Relaxed structures from a DFT study of gaseous Mo(acac)3; name: tris(acetylacetonato)molybdenum

They can include metastable forms and fragments. An ion may have rearranged or come apart. Learned potentials proposed many of the starting structures.

The neutral form of Mo(acac)3 (15 C, 21 H, 1 Mo and 6 O atoms, quartet), relaxed in ωB97X-D3(BJ):
43
pbc="F F F"
Mo -0.003 0.004 0.008
C 1.157 3.899 -1.692
C 1.112 2.399 -1.535
O 0.38 1.981 -0.58
C 1.852 1.587 -2.416
C 1.896 0.18 -2.384
C 2.74 -0.561 -3.392
O 1.27 -0.563 -1.56
H 1.802 4.219 -2.521
H 0.133 4.269 -1.859
H 1.515 4.345 -0.752
H 2.439 2.088 -3.185
H 3.258 0.113 -4.087
H 2.096 -1.251 -3.959
H 3.48 -1.173 -2.854
C 2.89 0.461 3.298
C 1.553 0.477 2.599
O 1.585 0.144 1.371
C 0.399 0.845 3.318
C -0.905 0.898 2.791
C -2.051 1.316 3.68
O -1.232 0.617 1.592
H 3.315 -0.552 3.228
H 3.577 1.14 2.769
H 2.821 0.758 4.353
H 0.526 1.11 4.367
H -2.537 2.2 3.239
H -1.729 1.546 4.704
H -2.799 0.509 3.702
C -1.277 -4.163 0.65
C -1.289 -2.771 0.068
O -0.393 -1.99 0.526
C -2.249 -2.433 -0.904
C -2.37 -1.177 -1.527
C -3.458 -0.956 -2.551
O -1.626 -0.167 -1.309
H -0.294 -4.62 0.457
H -2.067 -4.802 0.235
H -1.395 -4.094 1.742
H -2.958 -3.208 -1.197
H -2.995 -0.65 -3.502
H -4.074 -1.849 -2.713
H -4.096 -0.123 -2.216

The cation of Mo(acac)3 (15 C, 21 H, 1 Mo and 6 O atoms, charge +1, triplet), relaxed in ωB97X-D3(BJ):
43
pbc="F F F"
Mo -0.017 -0.037 -0.139
C 1.101 3.85 -1.525
C 1.126 2.353 -1.513
O 0.172 1.8 -0.815
C 2.069 1.625 -2.22
C 2.056 0.212 -2.316
C 3.006 -0.504 -3.229
O 1.24 -0.525 -1.674
H 1.932 4.272 -2.103
H 0.144 4.186 -1.956
H 1.141 4.221 -0.49
H 2.807 2.171 -2.807
H 3.676 0.184 -3.759
H 2.424 -1.089 -3.958
H 3.598 -1.218 -2.637
C 2.875 0.448 3.033
C 1.52 0.457 2.393
O 1.505 0.138 1.143
C 0.373 0.794 3.124
C -0.924 0.81 2.596
C -2.101 1.197 3.438
O -1.205 0.499 1.376
H 3.298 -0.566 2.953
H 3.541 1.123 2.475
H 2.84 0.749 4.087
H 0.499 1.061 4.172
H -2.588 2.075 2.986
H -1.817 1.426 4.473
H -2.836 0.377 3.428
C -1.197 -4.048 0.749
C -1.301 -2.723 0.061
O -0.249 -1.962 0.187
C -2.416 -2.361 -0.678
C -2.503 -1.162 -1.426
C -3.667 -0.908 -2.335
O -1.607 -0.257 -1.402
H -0.341 -4.6 0.33
H -2.11 -4.645 0.637
H -0.988 -3.886 1.818
H -3.233 -3.077 -0.76
H -3.293 -0.777 -3.363
H -4.402 -1.722 -2.312
H -4.149 0.037 -2.042

The anion of Mo(acac)3 (15 C, 21 H, 1 Mo and 6 O atoms, charge -1, triplet), relaxed in ωB97X-D3(BJ):
43
pbc="F F F"
Mo -0.003 0.001 0.006
C 0.84 4.117 -1.035
C 0.819 2.615 -1.177
O 0.247 1.983 -0.163
C 1.376 1.972 -2.295
C 1.416 0.592 -2.552
C 2.056 0.037 -3.8
O 0.901 -0.33 -1.752
H 1.332 4.602 -1.893
H -0.187 4.517 -0.95
H 1.374 4.415 -0.112
H 1.829 2.621 -3.052
H 2.462 0.836 -4.441
H 1.323 -0.545 -4.39
H 2.879 -0.656 -3.544
C 3.446 0.022 2.79
C 2 0.088 2.336
O 1.82 -0.122 1.105
C 1 0.368 3.297
C -0.388 0.441 3.045
C -1.32 0.737 4.207
O -0.958 0.277 1.931
H 3.859 -0.964 2.525
H 4.024 0.779 2.236
H 3.563 0.19 3.87
H 1.33 0.532 4.324
H -1.872 1.665 3.988
H -0.79 0.845 5.164
H -2.06 -0.074 4.287
C -1.169 -4.306 -0.054
C -1.266 -2.808 -0.285
O -0.341 -2.127 0.237
C -2.354 -2.311 -1.037
C -2.602 -0.95 -1.329
C -3.84 -0.592 -2.132
O -1.889 0.033 -0.988
H -0.223 -4.669 -0.486
H -2.008 -4.862 -0.497
H -1.132 -4.499 1.03
H -3.072 -3.04 -1.416
H -3.526 -0.075 -3.052
H -4.446 -1.471 -2.394
H -4.45 0.115 -1.55
